DFT results

Within HSE06 hybrid DFT, rhombohedral aluminum arsenite (R$\bar{3}$) is found to have a calculated band gap of 5.1 eV.

α-magnesium sulphate was studied in HSE06 hybrid DFT, where its calculated band gap equals 7.8 eV.